Calculated properties

When a (101)-oriented surface of MgY8S4 (I4/m) (film thickness 7.3 Å) is calculated with LDA, the workfunction is 2.61 eV.

When a (001)-oriented surface of Au4Al (I4/m) (film thickness 9.5 Å) is calculated with PBEsol, the workfunction is 4.56 eV.